compound & space group & system & method & remark & result \\
\hline
RbSnCl3 & Amm2, No. 38 & - & DFT-PBEsol & - & directionally averaged hole effective mass (harmonic mean) 0.092 m₀ \\
Ba2N & R-3m & (10-11) surface, 13.4 Å film & hybrid DFT (HSE06) & doubtful: it includes the strain energy of another functional's geometry & specific surface energy 0.23 J m⁻² \\
(0001)-oriented MgAg4Al2 surface & R-3m, No. 166 & slab thickness = 13.9 Å & WC & doubtful: it includes the strain energy of another functional's geometry & specific surface energy 0.80 J m⁻² \\
K3TaNb2O9 & Pm, No. 6 & neutral V(O) defect (site 7 of 9), calculated in a cell of 30 atoms & DFT (r2SCAN) & doubtful: the moment doesn't fit the electron count, so bands are partly filled on this k-mesh & computed max. energy gap near EF 1.941 eV; computed occupied-unoccupied gap 0.000 eV \\
CaTi2O4-type MgAl2O4 & - & P(Mg) defect, x_P = 25% & DFT (LDA) & - & computed occupied-unoccupied gap 0.506 eV \\
InGeGaTe3 & P3m1, No. 156 & Si(Ga) defect, substitution level 1/4 & DFT (r2SCAN) & doubtful & electronic density of states near the Fermi level (within about 0.4 eV) 0.329 states/eV per atom \\
KScSeTe & R3m, No. 160 & neutral V(K) defect, 28-atom supercell, elemental reference states & MACE-MPA-0 (machine-learned potential) & - & defect formation enthalpy ΔHf 1.65 eV \\
B4P2AsSb & Cm, No. 8 & S(As) defect, substitution level 1/4 & PET-OMat-S+D3(BJ) (machine-learned potential) & - & substitutional energy 0.58 eV \\
Ag2Au7Cu & Pm, No. 6 & - & PET-OMat-S (machine-learned potential) & - & isotropic shear modulus μ (Hill approximation) 16.95 GPa; Young's modulus (Voigt–Reuss–Hill average) 48.60 GPa; maximum phonon frequency at Γ (simulation cell) 177.2 cm-1; Voigt-Reuss-Hill Poisson ratio ν_VRH 0.434; longitudinal acoustic velocity (polycrystalline average) 3.023 km s⁻¹; transverse elastic wave velocity in the polycrystal 1.034 km s⁻¹ \\
Cd5S3Te2 & Imm2, No. 44 & - & DFT (r2SCAN) & - & volume 28.9 Å3/atom \\
WMo3S6Te2 & P-6m2, No. 187 & neutral V(S) defect (site 1 of 3), calculated in a cell of 36 atoms & r²SCAN+rVV10 & doubtful & M_tot per cell 0.296 Bohr magnetons; largest atomic spin magnetic moment 0.041 Bohr magnetons \\
La2YLuO6 & P21/c, No. 14 & neutral V(Y) defect, 40-atom supercell, elemental reference states & hybrid DFT (HSE06) & doubtful: it includes the strain energy of another functional's geometry & defect formation enthalpy ΔHf 15.01 eV \\